Co3GdB2 (P6/mmm) / r²SCAN (remark: the magnetic order is undecided) / maximum local moment m_max: 7.05 μ_B / μ_0M_s: 0.00 T / Fermi-level spin polarization magnitude: 0.00 %; vs measured: saturation moment per atom 1.07 μB
HfSi2O6 (C2/c) / r²SCAN / mass per unit volume: 4.66 g/cc / ΔE vs. competing phases: 78 meV atom⁻¹ / cohesive energy (E_coh): 6.87 eV atom⁻¹